1. an O vacancy with added F near the interface of amorphous HfO2 on amorphous InGa3Zn2O8, 0.1 Å into the amorphous HfO2 from interface 2: hybrid DFT (HSE06) (remark: one site in one model; the defect moves or rebonds away from this site; a lower structure may be missing; not checked against measurements) EB, positive when bound, relative to interstitial F 4.0 Å deep in amorphous HfO2, EF = E_VBM of amorphous InGa3Zn2O8 -2.05 eV, Eb(F) referenced to F interstitial 4.0 Å inside a-HfO2, bound > 0, EF = midgap of a-InGa3Zn2O8 0.17 eV, EB, positive when bound, relative to interstitial F 4.0 Å deep in amorphous HfO2, EF = E_CBM of amorphous InGa3Zn2O8 0.17 eV